| Formula | Case | Theory | Remark | Result |
|---|---|---|---|---|
| reaction Rh(CH2CHCHCH2)(Cp)* → Rh(cyclo[CCHCHCHCH])(CH2CHCHCH2)* + H* on Rh(111) precovered with 5.7 NH per nm² | slab area 1.57 × 10⁻¹⁴ cm² per cell | rev-vdW-DF2 | this method missed its lab check on clean surfaces' barriers; an adsorbate's ring lies on the surface, and has nearly left its metal; an adsorbed state may be short-lived | activation energy (E$_{a}$) relative to the adsorbed reactant state 0.44 eV |
| CH$_{3}$CH$_{2}$OH* dissociation to CH$_{3}$CH$_{2}$O* + H* on CO/Ru(0001) with 9.8 CO species/nm² | slab area 1.02 × 10⁻¹⁴ cm² per cell | r²SCAN+rVV10//rev-vdW-DF2 | the same calculation in rev-vdW-DF2 missed its lab check on clean surfaces' barriers; the barrier may be too high, as the path starts above the reactants' lowest state | activation energy (E$_{a}$) relative to the adsorbed reactant state 1.13 eV; E$_{a}$ of the reverse step, with the products adsorbed apart as the reference 1.54 eV; ΔΔE_TS (covered − clean, each vs. gas phase) 0.11 eV |
| acac* → CH$_{3}$C(O)CHC(CH$_{2}$)O* + H* on the Ir(100) surface | acac: acetylacetonate | RPBE//rev-vdW-DF2 | - | activation energy (E$_{a}$) relative to the adsorbed reactant state 0.88 eV |
| HCOOH* dissociation to HCOO* + H* on CO/Mo(110) with 7.1 CO species/nm² | slab area 1.12 × 10⁻¹⁴ cm² per cell | RPBE//rev-vdW-DF2 | the layer rearranges into a higher form than its reference, and a lower one may exist | activation energy (E$_{a}$) relative to the adsorbed reactant state 0.44 eV; E$_{a}$ of the reverse step, with the products adsorbed apart as the reference 1.35 eV; ΔΔE_TS (covered − clean, each vs. gas phase) 0.31 eV |
| reaction Ni(iPr-amd)2* → Ni(CH3CH(CH3)NC(CH3)NC(CH3)CH3)(iPr-amd)* + H* on Al/Ni-terminated NiAl(110) precovered with 12.2 Al per nm² | 1.64 nm² cell, iPr-amd: N,N'-diisopropylacetamidinate | optB88-vdW//rev-vdW-DF2 | the same calculation in rev-vdW-DF2 missed its lab check on clean surfaces' barriers; the surface itself rearranges | activation energy (E$_{a}$) relative to the adsorbed reactant state 0.88 eV; transition-state energy referenced to the vapor-phase reactant -2.98 eV |
| surface reaction AlH$_{2}$F* → AlH$_{2}$* + F* on aluminum-terminated D023-ZrAl$_{3}$(110) | - | r²SCAN+rVV10//rev-vdW-DF2 | the same calculation in rev-vdW-DF2 missed its lab check | activation energy (E$_{a}$) relative to the adsorbed reactant state 0.60 eV; transition-state energy referenced to the vapor-phase reactant -1.72 eV |